DFT results

Co substituting for Cu in Cu6GaO8 in I4/mmm (1 in 12) was studied in DFT-PBEsol (remark: doubtful), where its DOS spin polarization near EF equals -8.35 % and its M_tot per cell equals 0.993 Bohr magnetons. Within DFT-PBEsol, arsenic on the tellurium site (next to 2 Mo and 1 V) in V2WMoTe8 in Pmm2 (1 in 16) is found to have a N(E) within ~0.4 eV of EF of 0.595 states/eV per atom, a M_tot per cell of 3.005 Bohr magnetons and a largest local magnetic moment (spin contribution) of 1.048 Bohr magnetons. Within MACE-MPA-0 (machine-learned potential), zinc on the silicon site in NiSi in Pmmn (1 in 16) (remark: doubtful) is found to have a ΔE_sub of 0.8 eV. the Zr4Mn (101) surface in I4/m (8.9 Å film) was studied in DFT (r2SCAN), where its surface energy γ equals 2.0 J/m^2. Within DFT (r2SCAN), LaY2Fe9 in R-3m is found to have a N(E) within ~0.4 eV of EF of 0.927 states/eV per atom, a DOS spin polarization near EF of -66.42 % and a largest local magnetic moment (spin contribution) of 2.666 Bohr magnetons. Within DFT (LDA), the (110) surface of Ti8Ir2Ga in C2/m (4.1 Å film) (remark: doubtful: it includes the strain energy of another functional's geometry) is found to have a surface energy γ of 2.5 J/m^2. A neutral hafnium antisite on the aluminum site (site 3 of 4) in ScHf2Al9 in P4/mmm (24-atom cell) was studied in hybrid DFT (HSE06), where its N(E) within ~0.4 eV of EF equals 0.304 states/eV per atom. the BeZnSe2 (010) surface in Pmc21 (19.8 Å film) was studied in DFT (r2SCAN), where its surface energy γ equals 0.5 J/m^2. Within hybrid DFT (HSE06), a neutral gallium interstitial in GaBP2 in Pmc21 (32-atom cell) is found to have a calculated largest gap near EF of 0.496 eV, a calculated highest occupied to lowest unoccupied eigenvalue gap of 0.496 eV, a M_tot per cell of 1 Bohr magnetons and a largest local magnetic moment (spin contribution) of 0.099 Bohr magnetons. the PdNiF2 (11-20) surface in R-3m (8.6 Å film) was studied in DFT (r2SCAN) (remark: doubtful: it includes the strain energy of another functional's geometry), where its surface energy γ equals 0.7 J/m^2. Within hybrid DFT (HSE06), hafnium on the strontium site (16-fold site) in Sr3Ag11 in C2/m (1 in 6) is found to have a N(E) within ~0.4 eV of EF of 0.362 states/eV per atom. the Pt3Cu2 (10-10) surface in P-3m1 (7.0 Å film) was studied in hybrid DFT (HSE06), where its calculated electronic band gap equals 0.0 eV. Within MACE-MPA-0 (machine-learned potential), Ta5Nb2Co6 in R-3m is found to have a C44 of 65.85 GPa, a VRH Poisson's ratio of 0.341, a longitudinal wave speed cL in a polycrystal of 5.222 km/s, a transverse acoustic velocity vT in polycrystalline form of 2.565 km/s and a Debye temperature from elastic constants of 352.1 K. Within PET-MAD-S 1.6 (machine-learned potential), the Y2Pd6B (0001) surface in R-3m (4.6 Å film) (remark: doubtful) is found to have a surface energy γ of 1.3 J/m^2. Within PET-OMat-S (machine-learned potential), a neutral hydrogen interstitial in CdZn5S6 in R3 (24-atom cell, from the pure elements) is found to have an E_form of 1.8 eV. A neutral fluorine vacancy (site 3 of 3) in Mn3ZnF8 in C222 (36-atom cell) was studied in DFT-PBEsol (remark: not the ground state), where its M_tot per cell equals 44 Bohr magnetons and its largest local magnetic moment (spin contribution) equals 4.372 Bohr magnetons. Within DFT-PBEsol, a neutral molybdenum vacancy in MoIr5Al4 in P4/mmm (40-atom cell, from the pure elements) is found to have an E_form of 3.3 eV. Chlorine on the sulfur site (site 1 of 2) in MgCu2SiS3Se in Cm (1 in 15) was studied in hybrid DFT (HSE06), where its lattice constant a equals 5.478 Å, its lattice parameter b equals 5.476 Å, its c lattice constant equals 6.648 Å, its doped-site bond distance d_avg, averaged over the 4 nearest neighbours equals 2.561 Å and its volumetric strain based on volume per atom equals 1.574 %. Ca2Au3InGa4 in P-4m2 was studied in v2-sregTM, where its N(E) within ~0.4 eV of EF equals 0.381 states/eV per atom. Within hybrid DFT (HSE06), a neutral O interstitial in MoIr2Al8 in Immm (44-atom cell) is found to have a N(E) within ~0.4 eV of EF of 0.171 states/eV per atom. Mn2FePdNi2 in P4mm was studied in r²SCAN+rVV10 (remark: doubtful: it includes the strain energy of another functional's geometry), where its formation energy from the elements equals -0.2 eV/atom. Within DFT (LDA), iron on the platinum site in 1T-PtTe2 (1 in 9) (remark: doubtful: it includes the strain energy of another functional's geometry) is found to have a ΔE_sub of 0.5 eV. Within MACE-MPA-0+D3(BJ) (machine-learned potential), Ca2LaInSe4 in P2/m is found to have a GH of 23.02 GPa, a Hill Young's modulus EH of 58.01 GPa, a VRH Poisson's ratio of 0.260, a longitudinal wave speed cL in a polycrystal of 3.812 km/s, a transverse acoustic velocity vT in polycrystalline form of 2.171 km/s and a Debye temperature from elastic constants of 237.7 K. the Hf2TaC2N (11-20) surface in P3m1 (6.4 Å film) was studied in optB88-vdW, where its vacuum work function equals 3.9 eV.